MoOBr2I2 (No. 12), (001) biaxial strain, ε∥ = +1.5%, ε⊥ = 0
functional: r2SCAN+rVV10
mean distance to the closest neighbouring atom: 2.363 Å
distance from iodine to the closest atom in its first coordination shell: 2.712 Å
longest I bond length in the first coordination shell: 2.712 Å

Mg4SSe2Te (No. 115)
functional: r²SCAN
formation energy: -1.39 eV per atom